Simulation summary

## Ca<sub>2</sub>OsO<sub>4</sub> (No. 64)
DFT (LDA) results
remark: doubtful
cell volume per atom: 12.0 Å³/atom

## Mg<sub>6</sub>ZnO<sub>7</sub> (No. 166), +1.6% uniaxial strain along [0001]
PET-OMAD-S+D3(BJ) (machine-learned potential) results
cell volume per atom: 9.3 Å³/atom